[DFT-r2SCAN] α-quartz SiO2, pair made of the oxygen vacancy and a carbon-for-oxygen substitution, total magnetic moment 1 μB for q = -1 and 0 μB for q = -2 (remark: such values missed their lab check): emission FWHM at 0 K for hole capture in charge state -2 = 0.66 eV
[transition-state theory on r2SCAN+rVV10] amorphous phase of GeSe, reaction Ge-Se + HCl → Ge-Cl + H-Se of one molecule with one Ge-Se bond, for one representative 2.4 Å Ge–Se bond, attacked Ge coordinated by 4 Se, leaving Se by 2 Ge, Ge–Se–Ge angle 98° (remark: not checked against measurements; a learned potential made the glass; may be several orders of magnitude too high; the highest of 2 saddles; rough, as the saddle's unstable mode wasn't resolved; a higher saddle may lie on the way; no tunnelling or back reaction): log10 rate coefficient (s⁻¹, molecule already at the bond, 25 °C) = -0.6, log10 per-bond rate (s⁻¹, equilibrated with 1 bar of gas, 25 °C) = -10.5